Calculations on HfNbN2 (space group No. 187) ((0001) in-plane biaxial strain of +0.5%) with revPBE yield a density of states N(E) averaged over approximately EF ± 0.2 eV of 0.364 states/eV per atom and a ⟨vF⟩ of 4.476 10⁵ m/s.
Calculations on CoCuZnAl (space group No. 99) (under 8 GPa pressure) with RPBE yield a density of states N(E) averaged over approximately EF ± 0.2 eV of 0.416 states/eV per atom, a ⟨vF⟩ of 4.865 10⁵ m/s, a spin polarization P close to the Fermi level of 10.68 % and a largest atomic spin magnetic moment of 0.152 μ_B.
With revTPSS, we obtain for Co5AuSn2 (space group No. 38) a density of states N(E) averaged over approximately EF ± 0.2 eV of 0.988 states/eV per atom, a spin polarization P close to the Fermi level of -49.84 % and a largest atomic spin magnetic moment of 1.643 μ_B.
Calculations on CeFeSi (space group No. 129) with r2SCAN+rVV10 (remark: doubtful) yield a density of states N(E) averaged over approximately EF ± 0.2 eV of 0.982 states/eV per atom and a spin polarization P close to the Fermi level of 48.12 %.
Calculations on Ru2PtAgAl (space group No. 107) (uniaxial [110] strain of +4.5%) with BLYP yield a density of states N(E) averaged over approximately EF ± 0.2 eV of 1.071 states/eV per atom.
With DFT-PBEsol, we obtain for rhodplumsite (Rh3Pb2S2) (biaxially strained by +2% in the (0001) plane, cell otherwise fixed) a density of states N(E) averaged over approximately EF ± 0.2 eV of 0.581 states/eV per atom, a strain energy Es of 10.72 meV per atom and a mean biaxial stress (tension positive) of 4.386 GPa.
Calculations on Ni6As2P (space group No. 174) (biaxially strained by +2.25% in the (0001) plane, cell otherwise fixed) with DFT (LDA) yield a density of states N(E) averaged over approximately EF ± 0.2 eV of 0.703 states/eV per atom.
Calculations on Ru5Ni (space group No. 187) (lattice fixed to that of Ru5Rh) with DFT-PBEsol yield a density of states N(E) averaged over approximately EF ± 0.2 eV of 1.016 states/eV per atom.